With HSE06+D3(BJ), we obtain for Cl on S's site with added H near the interface of amorphous HfO2 on monolayer MoS2 (1.3 Å into the monolayer MoS2 from interface 1) (remark: one site in one model; one charge is only metastable; this method missed its lab check) a trap energy above the valence band of 1L MoS2, 0/-1 transition of 2.33 eV and a trap energy above the valence band of 1L MoS2, -1/-2 transition of 2.49 eV.
Calculations on an O dangling bond with two Al back bonds close to the interface of amorphous Al2O3 on monolayer MoS2 (1.2 Å into the amorphous Al2O3 from interface 1) with r2SCAN+rVV10 (remark: one site in one model; a metastable level in HSE06; the same calculation in HSE06 missed its lab check) yield a trap energy above the valence band of 1L MoS2, 0/-1 transition of 0.14 eV.
With HSE06+D3(BJ), we obtain for near-interface V_O, amorphous SiO2 on 1L MoS2 (2.7 Å into the amorphous SiO2 from interface 1, at a site bonded to 2 Si) (remark: one site in one model; a metastable level; not converged with the cell's size; this method missed its lab check) a trap energy above the valence band of 1L MoS2, +2/+1 transition of 0.47 eV, a transition level below conduction band of monolayer MoS2 (+2/+1) of 1.65 eV, a thermodynamic transition level ε(+2/+1) relative to the valence band maximum of amorphous SiO2 of 3.19 eV and an EC − Et (+2/+1, a-SiO2) of 4.29 eV.